{"compound": "Cu3Fe", "space_group": "I4/mmm", "method": "DFT-HSE06", "net magnetic moment μ [μB/atom]": 0.9}
{"compound": "CaNiO2", "space_group": "P4/mmm", "method": "DFT-PBEsol", "net magnetic moment μ [μB/atom]": 0.1}